Calculated properties

Formula; Symmetry; Case; Theory; Remark; a_iso(²⁷Al) [MHz]; b(²⁷Al) = (A∥ − A_iso)/2 [MHz]
wurtzite AlN; P63mc; Ta on Al's site, charge 0, spin 1, about C3v symmetry, nucleus: Al with 4 N at 1.89 to 1.97 Å, 4.62 Å from the atom with the most spin; DFT-HSE06; the isotropic part lacks core polarization; -1.63; -0.05